{"formula": "Ta₂NbC₃", "sg": "P-3m1, #164", "xc": "DFT (PBEsol)", "lowest optical phonon at the zone centre (negative if imaginary) [cm⁻¹]": 110.8}
{"formula": "KLaAl₈", "sg": "C2/m, #12", "xc": "PET-OMat-S (machine-learned potential)", "lowest optical phonon at the zone centre (negative if imaginary) [cm⁻¹]": 77.57}
{"formula": "Li₂PdH₄", "sg": "I4/mmm, #139", "xc": "DFT-LDA", "lowest optical phonon at the zone centre (negative if imaginary) [cm⁻¹]": 239.8}
{"formula": "Li₄AgCl₅", "sg": "I4/mmm, #139", "xc": "DFT (PBE)", "lowest optical phonon at the zone centre (negative if imaginary) [cm⁻¹]": 29.41}
{"formula": "TaWMo2", "sg": "Cmm2", "xc": "EAM (force field)", "lowest optical phonon at the zone centre (negative if imaginary) [cm⁻¹]": 82.52}
{"formula": "HfTiC", "sg": "Cmmm", "xc": "MACE-MPA-0 (machine-learned potential)", "lowest optical phonon at the zone centre (negative if imaginary) [cm⁻¹]": 55.32}
{"formula": "Nb3CN2", "sg": "P-6m2", "xc": "DFT (PBE)", "lowest optical phonon at the zone centre (negative if imaginary) [cm⁻¹]": 153.2}
{"formula": "Ga₂AlP₂As", "sg": "Cm, #8", "xc": "SevenNet-0 (machine-learned potential)", "lowest optical phonon at the zone centre (negative if imaginary) [cm⁻¹]": 90.30}
{"formula": "CoCuSn₂", "sg": "P-3m1, #164", "xc": "DFT (PBEsol)", "lowest optical phonon at the zone centre (negative if imaginary) [cm⁻¹]": 136.9}
{"formula": "Fe₃Co₂", "sg": "Fmmm, #69", "xc": "EAM (force field)", "lowest optical phonon at the zone centre (negative if imaginary) [cm⁻¹]": 53.01}
{"formula": "C", "sg": "R-3m", "case": "sheet, 1 layer", "xc": "rev-vdW-DF2", "lowest optical phonon at the zone centre (negative if imaginary) [cm⁻¹]": 864.8}
{"formula": "Cd5HgSe3Te3", "sg": "Cm", "xc": "PET-OMat-S+D3(BJ) (machine-learned potential)", "lowest optical phonon at the zone centre (negative if imaginary) [cm⁻¹]": 19.73}
{"formula": "AuInSeTe", "sg": "R3m, #160", "xc": "PET-OMat-S (machine-learned potential)", "lowest optical phonon at the zone centre (negative if imaginary) [cm⁻¹]": 25.09}
{"formula": "GaAlPSb", "sg": "R3m, #160", "xc": "PET-OMat-S (machine-learned potential)", "lowest optical phonon at the zone centre (negative if imaginary) [cm⁻¹]": 54.88}
{"formula": "CuAl₄", "sg": "C2/m, #12", "xc": "MACE-MPA-0 (machine-learned potential)", "lowest optical phonon at the zone centre (negative if imaginary) [cm⁻¹]": 84.47}
{"formula": "Cd₄SSeTe₂", "sg": "R3m, #160", "xc": "DFT (PBEsol)", "lowest optical phonon at the zone centre (negative if imaginary) [cm⁻¹]": 23.17}
{"formula": "BiSbSeTe₂", "sg": "C2/m, #12", "xc": "MACE-MPA-0+D3(BJ) (machine-learned potential)", "lowest optical phonon at the zone centre (negative if imaginary) [cm⁻¹]": 42.38}
{"formula": "TiVSi2", "sg": "Cmmm", "xc": "DFT (PBEsol)", "lowest optical phonon at the zone centre (negative if imaginary) [cm⁻¹]": 83.80}
{"formula": "IrCu₅Al₄", "sg": "C2/m, #12", "xc": "PET-OMat-S (machine-learned potential)", "lowest optical phonon at the zone centre (negative if imaginary) [cm⁻¹]": 75.47}
{"formula": "BiSb₃Se₂Te₄", "sg": "Pm, #6", "xc": "PET-OMAD-S+D3(BJ) (machine-learned potential)", "lowest optical phonon at the zone centre (negative if imaginary) [cm⁻¹]": 49.60}
{"formula": "La2IrAgSb2", "sg": "R3m", "xc": "MACE-MPA-0 (machine-learned potential)", "lowest optical phonon at the zone centre (negative if imaginary) [cm⁻¹]": 43.87}
{"formula": "Ti₃MoN₂", "sg": "Imm2, #44", "xc": "PET-OMat-S (machine-learned potential)", "lowest optical phonon at the zone centre (negative if imaginary) [cm⁻¹]": 158.7}
{"formula": "TiWMoNi", "sg": "F-43m, #216", "xc": "SevenNet-0 (machine-learned potential)", "lowest optical phonon at the zone centre (negative if imaginary) [cm⁻¹]": 131.6}
{"formula": "TiIrSi2", "sg": "P21/m", "xc": "PET-MAD-S 1.6 (machine-learned potential)", "lowest optical phonon at the zone centre (negative if imaginary) [cm⁻¹]": 90.06}
{"formula": "NiAgIn₃", "sg": "P3m1, #156", "xc": "DFT (PBE)", "lowest optical phonon at the zone centre (negative if imaginary) [cm⁻¹]": 66.97}
{"formula": "MgCo₃O₄", "sg": "C2/m, #12", "xc": "PET-OMat-S (machine-learned potential)", "remark": "not the ground state", "lowest optical phonon at the zone centre (negative if imaginary) [cm⁻¹]": 158.4}
{"formula": "MnFe₃", "sg": "Cmmm, #65", "xc": "MEAM (force field)", "lowest optical phonon at the zone centre (negative if imaginary) [cm⁻¹]": 88.49}
{"formula": "LuSc₂N₃", "sg": "P-3m1, #164", "xc": "MACE-MPA-0 (machine-learned potential)", "lowest optical phonon at the zone centre (negative if imaginary) [cm⁻¹]": 140.5}
{"formula": "NiAl₅", "sg": "P2/m, #10", "xc": "PET-OMat-S (machine-learned potential)", "lowest optical phonon at the zone centre (negative if imaginary) [cm⁻¹]": 93.28}
{"formula": "KAgIn₂Se₂", "sg": "P-3m1, #164", "xc": "SevenNet-0 (machine-learned potential)", "lowest optical phonon at the zone centre (negative if imaginary) [cm⁻¹]": 42.07}
{"formula": "In₂AlPAs₂", "sg": "Imm2, #44", "xc": "DFT (PBEsol)", "lowest optical phonon at the zone centre (negative if imaginary) [cm⁻¹]": 50.57}
{"formula": "Zr3CN2", "sg": "P-3m1", "xc": "PET-MAD-S 1.6 (machine-learned potential)", "lowest optical phonon at the zone centre (negative if imaginary) [cm⁻¹]": 129.6}